DFT results

[a mean-field microkinetic model on r2SCAN+rVV10//rev-vdW-DF2 (worse than guessing on published processes)] thermal ALD of Mo on Mo(321) from Mo((CH3)3CN)2(N(CH3)2)2, then O3, then H2, doses: 10 Pa for 2 s then 100 Pa for 10 s then 100 Pa for 10 s, with 5 s purges (remark: this model missed its lab check; every site acts as a step edge in the model; the model has no sink for the precursor's carbon, so any that stays limits growth; saturation is unsure, as dense layers rebuild the surface; no growth of Mo, with solid MoO2 favoured; that may be false, as this functional puts deposition too far uphill): net Mo growth per cycle (100 °C) = 0.00 atoms/nm², net Mo growth per cycle (200 °C) = 0.00 atoms/nm², net Mo growth per cycle (300 °C) = 0.00 atoms/nm²